* Y5Ni2Rh3 in R-3m: r2SCAN D_calc 7.33 g/cc, formation energy ΔE_cp relative to the most competing phases 29 meV/atom, crystal binding energy relative to isolated atoms 5.26 eV atom⁻¹, DOS at E_F 0.51 per eV per atom
* Na2S3 in Cmc2_1: DD-r²SCANH calculated bandgap energy 2.76 eV
* CsErO2 in Pbca: r²SCAN+rVV10 (remark: 4f moments left out) total magnetic moment per atom 0.00 Bohr magnetons per atom
* LiCu2TaSe4 in P-42m, temperature: 300: Boltzmann equation in PET-MAD, on a structure that the potential relaxed and DFT didn't off-diagonal fraction κ_OD/κ_L at 300 K (phonon Boltzmann transport, MLFF) 1.32 %, four-phonon scattering fraction for heat-carrying phonons at 300 K (BTE, MLIP) 20.2 %, cutoff MFP giving half of the total lattice thermal conductivity at 300 K by the BTE with a machine-learned force field 68.9 nm, lattice contribution to the a-axis thermal conductivity at 300 K (MLFF + BTE) 6.01 W/(m·K), bb component of the lattice thermal conductivity tensor at 300 K (BTE with MLIP force constants) 6.01 W/(m·K), c-axis lattice thermal conductivity at 300 K from the Boltzmann transport equation with a machine-learned potential 2.34 W/(m·K)
* ZrRhAs in F-43m: PBEsol formation enthalpy -1.04 eV atom⁻¹
* CsGeCl3 in I-43m, wavelength: 430, thickness: 500, diameter: 20, bias: 1.2, gap: HSE06, bands: semilocal: AMSET (on r²SCAN's bands) electron drift mobility in the photodiode 21.6 cm²/(V s), photodiode hole mobility μ_h 54.1 cm²/(V s)
* PaC2 in I4/mmm: r²SCAN, at 300 K with vibrations equilibrium volume at 300 K (r2SCAN + phonons) 13.46 A^3/atom
* Be8BC3 in Pm-3m, spin-orbit: if heavy: r²SCAN with the coupling to phonons linear specific heat coefficient γ_el (r2SCAN, incl. any SOC correction) 6.13 mJ/(mol K²)